DFT results

Q: What does r²SCAN+U give for In2 O7 P2 [#148]?
A: The formation energy is -2.16 eV/atom.

Q: What does PBE give for Ga1 Mo1 O7 V1 [#6]?
A: The volume is 33.0 Å³/atom.

Task: estimate the r2SCAN result for Co5 Pd1 [#164].
Answer: largest atomic moment 2.02 μB, magnetisation 1.60 T, size of the spin polarisation at Fermi level 62 % and lead of parallel spins over the best other order 16 meV per magnetic atom

Q: What does r2SCAN give for Fe1 Li2 O3 [#5] (element: Fe)?
A: The range of the isomer shifts of ⁵⁷Fe's sites is 0.61 mm/s and the quadrupole splitting of ⁵⁷Fe is 0.33 mm/s.

Q: What does r²SCAN+U give for La2FeO5 [Cmc21]?
A: The formation energy is -2.91 eV/atom.

Task: estimate the crystal optics for second-harmonic generation (r²SCAN+rVV10's bands, shifted to HSE06's gap) result for defect chalcopyrite HgGa2S4 (wavelength: 2090).
Answer: birefringence at 2090 nm 0.057 and shortest phase-matched harmonic 773 nm
When HgGa2S4 (I-4) is measured, the size of the birefringence is 0.06 (defect chalcopyrite, approximate).

Q: What does r2SCAN give for Mn2 Na1 O4 [#74]?
A: The net magnetic moment is 0.00 μB/atom.

Task: estimate the r²SCAN+rVV10 result for elpasolite Cs2NaUCl6.
Answer: density 3.85 g/cm³ and cohesive energy 3.99 eV/atom

Task: estimate the PBE result for Mo2Al3Si [C2].
Answer: formation energy -0.30 eV/atom

Q: What does r²SCAN+U+rVV10 give for ordered W0.5Mo0.5Cl3 [#162]?
A: The calculated least direct gap is 3.35 eV.

Task: estimate the r2SCAN result for Cr1 H3 Rb1 [#194].
Answer: density 2.81 g/cm³, cohesive energy 2.40 eV/atom and states at Fermi level 0.083 per eV per atom

Task: estimate the r²SCAN+rVV10 result for Cs1 In1 Sn2 Te6 [#1].
Answer: net magnetic moment 0.00 μB/atom